Calculations on the band of the symmetric C-H stretch of CH3 bonded to C (3 modes per cell) at the reacting site after the step O-HfCl3* + tBuOH → O-HfCl2(OtBu)* + HCl (earlier: HfCl4 binds at O-H and loses Cl as HCl) on hydroxylated α-cristobalite SiO2(101) (single silanols, 4.9 OH/nm²) (1.6 nm² cell) with PBEsol (remark: not checked against measurements; the product may have lower forms; rough, from few k-points) yield an IR band intensity per simulation cell (sum over both field directions parallel to the surface) of 29 km/mol.